Calculated properties

(101) face of alpha-cristobalite SiO2 carrying 4.9 hydroxyls per square nanometre as single silanols, C atom (in a molecule with no bond to the surface; bonded to 3 C and Ru; one of 3 alike) of intact adsorbed (2,4-dimethylpentadienyl)(ethylcyclopentadienyl)ruthenium, coverage = 0.61/nm2 by PBEsol ΔSCF on r2SCAN+rVV10 geometries (remark: its lab check passed, but had no case like this) => C 1s core-level binding energy (CLBE, from the surface's pre-adsorption vacuum level, aligned to one measured peak) 290.52 eV